DFT results

compound & space group & case & functional & electron affinity [eV] \\
\hline
rhombohedral InAlSb2(11-20) & R3m & 9.0 Å thick layer & PBE & 3.95 \\